Computed values

monoclinic Ga4InAg8 (C2/m, #12) by r2SCAN => plasma frequency 6.14 eV, rms Fermi velocity 8.94 ×10⁵ m/s, resistivity times mean free path 12.6 ×10⁻¹⁶ Ω m², lowest plasma frequency 5.55 eV, highest plasma frequency 6.47 eV, resistivity times mean free path along best axis 11.7 ×10⁻¹⁶ Ω m²
monoclinic SrSe3 (Pc, #7) by r²SCAN+rVV10 => electron effective mass 0.34 m_e
Zr2S (P-3m1) by r2SCAN => volume 20.3 Å³/atom
TiZnGa2 (P4/mmm) by r2SCAN => nearest neighbours (Ti–Ga) 2.75 Å, nearest neighbours (Zn–Ga) 2.75 Å
SrY4Zn5 (P4/mmm) by r2SCAN => states at the Fermi level 0.83 per eV per atom
quadruple perovskite Mn4Cu3YbO12 by r²SCAN+U => absorption of a small sphere in water (400 to 700 nm) 9.0 μm²/μm³, absorption of a small sphere in water (700 to 1350 nm) 3.4 μm²/μm³
orthorhombic AlInBa2O5 (Imma, #74) by r2SCAN => energy above hull 0.0 meV/atom, cohesive energy 5.50 eV/atom, density 5.98 g/cm³
tetragonal Pt2RhRu (P4mm, #99) by r2SCAN => absorption of a small sphere in water (400 to 700 nm) 7.3 μm²/μm³, absorption of a small sphere in water (700 to 1350 nm) 1.4 μm²/μm³
hexagonal Ni9Sc2La (P63/mmc, #194) by r2SCAN => states at the Fermi level per eV per atom of its element (La 5d) 0.47, states at the Fermi level per eV per atom of its element (La 4f) 0.062, states at the Fermi level per eV per atom of its element (Sc 3d) 0.46, states at the Fermi level per eV per atom of its element (Ni 3d) 0.83
cubic Zr4O (Pm-3m, #221) by r2SCAN => mean Bader basin volume (Zr) 20.9 Å³, mean Bader basin volume (O) 10.4 Å³
monoclinic In2TlNaBr4 (P2/m, #10) by r²SCAN+rVV10 => energy above hull 67 meV/atom, cohesive energy 2.83 eV/atom, density 4.85 g/cm³, formation energy with spin-orbit coupling -0.967 eV/atom
monoclinic manganese(II) perrhenate (C2/m, #12) by r²SCAN+U+rVV10 => elastic constant (C46) -17.1 GPa